Simulation summary

compound	case	method	remark	binding energy (positive if bound) relative to 2 separate atoms of interstitial F 5.4 Å into the amorphous In3GaZn2O8 (Fermi level at the VBM of amorphous In3GaZn2O8) [eV]	binding energy (positive if bound) relative to 2 separate atoms of interstitial F 5.4 Å into the amorphous In3GaZn2O8 (Fermi level at mid-gap of amorphous In3GaZn2O8) [eV]
V_O–2F complex near the interface of a-HfO$_2$ on a-In$_3$GaZn$_2$O$_8$	z = 0.5 Å into amorphous In$_3$GaZn$_2$O$_8$, with z = 0 at interface 2	HSE06	one site in one model; the defect moves or rebonds away from this site; a lower structure may be missing; not checked against measurements	2.74	2.74